First-principles data

crystal, system, method, remark, result
clean rutile SnO2(110) slab, "ordered monolayer of the thiol C10H5F17S (R-SH → RS* + H*, R = 1H,1H,2H,2H-perfluorodecyl, H* on a surface anion), molecular coverage 3.11 nm⁻², 2 per periodic cell", rev-vdW-DF2, this kind of calculation missed its lab check; sensitive to the slab's thickness; such changes were mostly too negative, WF shift vs. uncoated substrate (flat-band vacuum-level step) -0.23 eV
bare Pd(111), "ordered monolayer of the carboxylic acid C5H10O2 (R-COOH → RCOO* + ½ H2, R = butyl), 3.81 molecules per nm², 1 per cell", rev-vdW-DF2, this kind of calculation missed its lab check; r2SCAN+rVV10's magnetism here may be an artefact; such changes were mostly too negative, ΔWF upon coating -0.95 eV
clean rutile TiO2(110) slab, "ordered monolayer of the phosphonic acid C18H39O3P (R-PO(OH)2 → RPO3H* + H*, R = octadecyl, H* on a surface anion), molecular coverage 3.49 nm⁻², 2 per periodic cell", r2SCAN+rVV10 on rev-vdW-DF2 geometries, "this kind of calculation missed its lab check; sensitive to the slab's thickness; such changes were mostly too negative; protons moved, so the layer isn't quite the equation's product", WF shift vs. uncoated substrate (flat-band vacuum-level step) -1.42 eV
bare Al(111) substrate, "ordered monolayer of the amine C4H11N (R-NH2 → RNH2*, R = butyl), molecular coverage 4.15 nm⁻², 2 per periodic cell", r2SCAN+rVV10 on rev-vdW-DF2 geometries, "this kind of calculation missed its lab check; such changes were mostly too negative; a thicker slab binds a little more weakly; its size may be too small, as electrons may leak into the layer", ΔWF upon coating -2.64 eV
unmodified HfO2(001) in the monoclinic phase, "ordered monolayer of the carboxylic acid C12H22O2 (R-COOH → RCOO* + H*, R = undec-10-enyl, H* on a surface anion), molecular coverage 2.53 nm⁻², 2 per periodic cell", rev-vdW-DF2, this kind of calculation missed its lab check; such changes were mostly too negative; the surface may rebuild to a lower form; includes a rearrangement of the surface, WF shift vs. uncoated substrate (flat-band vacuum-level step) -1.48 eV
"bare tetragonal SrTiO3(001), TiO2-ended", "ordered monolayer of the alcohol C18H38O (R-OH → RO* + H*, R = octadecyl, H* on a surface anion), molecular coverage 3.3 nm⁻², 1 per periodic cell", rev-vdW-DF2, this kind of calculation missed its lab check; such changes were mostly too negative, WF shift vs. uncoated substrate (flat-band vacuum-level step) -0.68 eV
bare Ta(110), "ordered monolayer of the phosphonic acid C4H11O3P (R-PO(OH)2 → RPO3H* + ½ H2, R = butyl), 3.72 molecules per nm², 2 per cell", rev-vdW-DF2, this kind of calculation missed its lab check; such changes were mostly too negative, ΔWF upon coating -2.75 eV
bare Ir(111) substrate, "ordered monolayer of the carboxylic acid C8H8O2 (R-COOH → RCOO* + ½ H2, R = benzyl), molecular coverage 4.49 nm⁻², 2 per periodic cell", rev-vdW-DF2, this kind of calculation missed its lab check; such changes were mostly too negative, ΔWF upon coating -1.94 eV